Computed values

formula & space group & theory & result \\
\hline
RbAu$_{3}$S$_{2}$ & C2/m & SCAN & hole mass (harmonic mean over directions) 1.491 m_e \\
CaInVF6 & P312 & hybrid DFT (HSE06) & lattice constant a 5.743 Å; lattice constant c 5.788 Å; density 3.212 g/cm³; mean distance to the nearest neighbour 2.085 Å \\